Calculated properties

1. B_Si–H complex near the Si(001)/HfO2 interface, 3.1 Å inside the Si from interface 1, where its top (001) surface meets HfO2: HSE (remark: one site in one model; one charge is only metastable; the passivant doesn't stay bonded at the defect; its depth differs with its charge; this method missed its lab check) Fermi energy relative to the Si VBM at which charge states 0 and -1 are equally stable 1.64 eV, Fermi energy relative to the Si VBM at which charge states 0 and -2 are equally stable 1.57 eV